Computed values

| compound | symmetry | case | theory | remark | result | experiment |
|---|---|---|---|---|---|---|
| CLYC (cesium lithium yttrium chloride) | - | under an applied pressure of 6 GPa | PBE | without LO-TO splitting | ω_max(Γ) 327 cm⁻¹ | - |
| GeBi₂SeTe₃ | - | isolated sheet | PW91 | doubtful | electron affinity (EA) 5.15 eV | - |
| lithium aluminum bromide (LiAlBr₄) | Cmmm, No. 65 | - | PBE+D3(BJ) | - | harmonic mean of the directional hole effective masses 1.090 m0 | - |
| W₂NbTaSi₈ | Cmmm, No. 65 | Cmmm site ordering, fraction of unlike pairs = 100% | PBEsol | - | D(E) averaged from about 0.4 eV below to about 0.4 eV above EF 0.253 states/eV per atom; configurational energy relative to the ordered Cmm2 structure containing 50% unlike pairs -0.597 meV per atom | - |
| ordered Mg₀.₇₅Zn₀.₂₅Se | R3̄m, No. 166 | - | r2SCAN | - | harmonic mean of the directional hole effective masses 0.581 m0 | - |
| Ti₄CaSrSn₂O₁₂ | I4/mmm, No. 139 | - | LDA | - | ΔHf -3.02 eV per atom | - |
| AlGa₃In₂P₆ | P3m1, No. 156 | - | PBEsol | without LO-TO splitting | ω_max(Γ) 445 cm⁻¹ | - |
| α-rhodium sesquioxide | - | (101̄0) in-plane biaxial strain of -0.75% | PBE | - | V/N 10.8 Å^3/atom | - |
| Ni₃PtGe₂Si₂ | Pm, No. 6 | uniaxial strain ∥ [001]: +2% | LDA | - | V/N 13.1 Å^3/atom | - |
| ScGaO₃ | R3̄c, No. 167 | lattice fixed to that of InScO₃ | r2SCAN | - | frequency of the lowest Γ-point optical mode (negative values denote imaginary frequencies) -40.00 cm⁻¹ | - |
| ordered Ge₁.₅Si₀.₅C | P3m1, No. 156 | - | PBEsol | - | frequency of the lowest Γ-point optical mode (negative values denote imaginary frequencies) -278.6 cm⁻¹ | - |
| tetragonal cesium superoxide | - | (001) in-plane biaxial strain of -1.2% | PET-OMAD-S (machine-learned potential) | - | frequency of the lowest Γ-point optical mode (negative values denote imaginary frequencies) 139.7 cm⁻¹ | - |
| zirconium silicon selenide (ZrSiSe) | P4/nmm, No. 129 | - | PBEsol | - | D_calc 6.104 g/cm3; ⟨dNN⟩ 2.676 angstrom; lattice parameter a 3.603 angstrom; average nearest-neighbor distance at the 9-coordinate Zr site 2.797 angstrom | density = 5.98 g/cm³ (tetragonal, X-ray density), a = 3.623 Å (tetragonal) |
| ordered Ta₀.₂Nb₀.₈N | P6̄m2, No. 187 | (112̄0) in-plane biaxial strain of +2.4% | r2SCAN | doubtful | elastic strain energy 28.48 meV per atom | - |
| Hf₂CaBaO₆ | Pmm2, No. 25 | - | PBE | - | K0 144 GPa | - |
| La2ScAl3O9 | P-3m1 | - | PBE | - | computed VBM–CBM gap 2.06 eV | - |
| NbMnAs₂ | P3̄m1, No. 164 | (0001) in-plane biaxial strain of +2% | PBEsol | - | D(E) averaged from about 0.2 eV below to about 0.2 eV above EF 0.701 states/eV per atom; Fermi velocity averaged over the Fermi surface 3.055 10⁵ m/s; spin polarisation in the vicinity of the Fermi level -24.33 %; highest spin magnetic moment among all atomic sites 2.299 Bohr magnetons; elastic strain energy 4.455 meV per atom; average in-plane stress (σxx + σyy)/2 (tensile > 0) 1.878 GPa | - |
| LiGa₃ | Pm3̄m, No. 221 | - | r2SCAN | doubtful | Fermi velocity averaged over the Fermi surface 13.40 10⁵ m/s | - |
| GaBAs₂ | R3m, No. 160 | - | PBEsol | - | lattice parameter a 3.691 angstrom; c lattice constant 18.48 angstrom; D_calc 5.266 g/cm3; ⟨dNN⟩ 2.177 angstrom; smallest first-neighbour distance of gallium 2.358 angstrom; maximum distance from Ga to its first-shell neighbors 2.448 angstrom | - |
| BST50 (BaSrTi₂O₆) | R3m, No. 160 | ε_biax = -3% in the (0001) plane, all other strains zero | PET-MAD-S 1.6 (machine-learned potential) | - | elastic strain energy 26.55 meV per atom; average in-plane stress (σxx + σyy)/2 (tensile > 0) -12.49 GPa | - |
| ordered In₀.₇₅Ga₀.₂₅P | R3m, No. 160 | uniaxial strain ∥ [0001]: -1.5% | MACE-MPA-0 (machine-learned potential) | - | elastic strain energy 1.869 meV per atom; uniaxial stress (tension positive) -1.574 GPa | - |
| LiCdPtSn | F-43m | - | r2SCAN | - | single-crystal elastic constant C44 55.71 GPa; Poisson's ratio (Voigt–Reuss–Hill average) 0.363 | - |
| Cr₂PCl | P4mm, No. 99 | - | r2SCAN | doubtful: it includes the strain energy of another functional's geometry | ΔHf -0.06 eV per atom | - |
| NiPdSi₂ | P2₁/m, No. 11 | - | PET-OMat-S (machine-learned potential) | - | frequency of the lowest Γ-point optical mode (negative values denote imaginary frequencies) 96.12 cm⁻¹ | - |
| HgLa₄ZnSe₈ | I4̄, No. 82 | (001) in-plane biaxial strain of +1% | PET-OMat-S (machine-learned potential) | - | elastic strain energy 1.181 meV per atom; average in-plane stress (σxx + σyy)/2 (tensile > 0) 0.591 GPa | - |
| AlScY₂O₆ | P6̄m2, No. 187 | (0001) in-plane biaxial strain of +1% | PBEsol | - | elastic strain energy 1.996 meV per atom; average in-plane stress (σxx + σyy)/2 (tensile > 0) 2.499 GPa | - |
| ordered Sn₀.₅Ge₀.₅O₂ | Pmn2₁, No. 31 | uniaxial strain ∥ [100]: -1% | mBJ | - | conduction-band effective mass 0.28 m0 | - |
| Mn2Pt3Ni3 | P4mm | +3% uniaxial strain along [100] | PBEsol | - | total magnetic moment per atom 1.14 Bohr magnetons per atom | - |
| Cd₂EuNa | P4/mmm, No. 123 | - | SevenNet-l3i5 (machine-learned potential) | - | frequency of the lowest Γ-point optical mode (negative values denote imaginary frequencies) 41.87 cm⁻¹ | - |
| Hf₃Si₃N₈ | Pm, No. 6 | - | PET-MAD-S 1.6 (machine-learned potential) | without LO-TO splitting | ω_max(Γ) 1015 cm⁻¹ | - |
| CdCaI₄ | P2/m, No. 10 | - | PBE+D4 | - | computed direct gap Eg,dir 2.337 eV | - |
| B₃N₂P | Cm, No. 8 | - | GFN1-xTB (tight binding) | - | frequency of the lowest Γ-point optical mode (negative values denote imaginary frequencies) 294.6 cm⁻¹ | - |